First-principles data

- TaSi2 on N-terminated diamond(001): r2SCAN with HSE06 band edges (remark: this method failed its lab check) electron barrier height 3.03 eV, hole barrier height 2.27 eV